{"compound": "TaMo7", "space_group": "P4/mmm", "method": "EAM (force field)", "bulk modulus K [GPa]": 259}
{"compound": "Cs2Rb2OBr2", "space_group": "I4/mmm", "method": "BLYP+D3", "bulk modulus K [GPa]": 18}
{"compound": "SrTe2", "space_group": "I4/mcm", "method": "PET-OMAD-S (machine-learned potential)", "bulk modulus K [GPa]": 37}
{"compound": "HfPtZn", "space_group": "Cmcm", "method": "HSE06 hybrid DFT", "bulk modulus K [GPa]": 167}
{"compound": "ZnIn2SeS3", "space_group": "Cm", "method": "SevenNet-0 (machine-learned potential)", "bulk modulus K [GPa]": 30}
{"compound": "Au2Ag2Br3Cl5", "space_group": "P1", "method": "rVV10", "bulk modulus K [GPa]": 23}
{"compound": "MoWS6", "space_group": "C2/m", "method": "HISS", "bulk modulus K [GPa]": 93}
{"compound": "SrB2Se4", "space_group": "Cccm", "method": "DFT (PBEsol)", "bulk modulus K [GPa]": 40}
{"compound": "MgCa3Te4", "space_group": "P-43m", "method": "DFT (PBEsol)", "bulk modulus K [GPa]": 29}
{"compound": "TaAlPb2O6", "space_group": "Fm-3m", "method": "DFT (PBEsol)", "bulk modulus K [GPa]": 189}
{"compound": "WRb3O3F3", "space_group": "R3", "method": "DFT (PBEsol)", "bulk modulus K [GPa]": 32}
{"compound": "RuCu8", "space_group": "I4/mmm", "method": "PET-OMat-S (machine-learned potential)", "bulk modulus K [GPa]": 154}
{"compound": "CsSbI6", "space_group": "R-3m", "method": "PET-OMat-S (machine-learned potential)", "bulk modulus K [GPa]": 9}
{"compound": "ZnCdMgSe3", "space_group": "Imm2", "method": "DFT (PBEsol)", "bulk modulus K [GPa]": 54}
{"compound": "InSr3O", "space_group": "Pm-3m", "method": "DFT (PBEsol)", "bulk modulus K [GPa]": 43}
{"compound": "MgScGa6", "space_group": "P4/mmm", "method": "DFT (PBEsol)", "bulk modulus K [GPa]": 69}
{"compound": "CuSrBaSb2", "space_group": "Cmc2_1", "method": "DFT (PBEsol)", "bulk modulus K [GPa]": 38}
{"compound": "LuLaS2F2", "space_group": "C2/m", "method": "PET-MAD-S 1.6 (machine-learned potential)", "bulk modulus K [GPa]": 94}
{"compound": "CaTeO4", "space_group": "P2/c", "method": "HSE06 hybrid DFT", "bulk modulus K [GPa]": 109}
{"compound": "ordered In0.75Al0.25As", "space_group": "I-42m", "method": "PET-OMAD-S (machine-learned potential)", "bulk modulus K [GPa]": 56}
{"compound": "Bi2MgCaCs2", "space_group": "P-4m2", "method": "PET-MAD-S 1.6 (machine-learned potential)", "bulk modulus K [GPa]": 16}
{"compound": "NiTi2Si2", "space_group": "P4/mbm", "method": "PET-OMat-S (machine-learned potential)", "bulk modulus K [GPa]": 152}
{"compound": "CuMnNi2", "space_group": "C2/c", "method": "PET-OMat-S (machine-learned potential)", "remark": "not the ground state", "bulk modulus K [GPa]": 143}
{"compound": "CoCrTa2", "space_group": "Fm-3m", "method": "MACE-MPA-0 (machine-learned potential)", "bulk modulus K [GPa]": 249}
{"compound": "ScSi", "space_group": "Pnma", "method": "r2SCAN meta-GGA", "bulk modulus K [GPa]": 107}
{"compound": "Na2ZrCl6", "space_group": "R-3", "method": "rVV10", "bulk modulus K [GPa]": 16}
{"compound": "Zr3S2Se2Te2", "space_group": "C2/m", "method": "rVV10", "bulk modulus K [GPa]": 30}
{"compound": "Rh2Mn2YLaP4", "space_group": "C222", "method": "DFT (PBEsol)", "bulk modulus K [GPa]": 144}
{"compound": "PtPdTi", "space_group": "P6_3/mmc", "method": "DFT (PBEsol)", "bulk modulus K [GPa]": 210}
{"compound": "CaB2ZrO6", "space_group": "R-3c", "method": "MACE-MPA-0 (machine-learned potential)", "bulk modulus K [GPa]": 107}
{"compound": "AgCuSb", "space_group": "P4/nmm", "method": "PET-OMat-S (machine-learned potential)", "bulk modulus K [GPa]": 83}
{"compound": "PrIrPt", "space_group": "Imma", "method": "SevenNet-l3i5 (machine-learned potential)", "bulk modulus K [GPa]": 163}